reaction RhO(cod)* → RhO* + cod* on Rh(111), cod: 1,5-cyclooctadiene by RPBE//rev-vdW-DF2 (remark: DFT didn't follow the whole path) → forward barrier E_a,fwd, referenced to the adsorbed reactant 2.21 eV
elementary step CO₂* → CO* + O* at the Al/Ni-terminated (110) surface of NiAl by rev-vdW-DF2 (remark: this method missed its lab check) → forward barrier E_a,fwd, referenced to the adsorbed reactant 0.67 eV, E_TS − E(gas-phase reactant) -0.03 eV
the reaction SiCl4* → SiCl3* + Cl* on Si-terminated tetragonal MoSi2(112) precovered with 7.3 N per nm², 1.24 nm² cell by optB88-vdW//rev-vdW-DF2 (remark: the same calculation in rev-vdW-DF2 missed its lab check on clean surfaces' barriers; the surface itself rearranges; the layer has a lower arrangement that the search missed; may include a further rebuilding of the surface) → forward barrier E_a,fwd, referenced to the adsorbed reactant 0.71 eV
elementary step Ta(NH₃)Cl₄(ad) → TaCl₄(ad) + NH₃(ad) on ε-TaN(101̄1) terminated by N atoms by optB88-vdW//rev-vdW-DF2 (remark: the same calculation in rev-vdW-DF2 missed its lab check) → forward barrier E_a,fwd, referenced to the adsorbed reactant 1.03 eV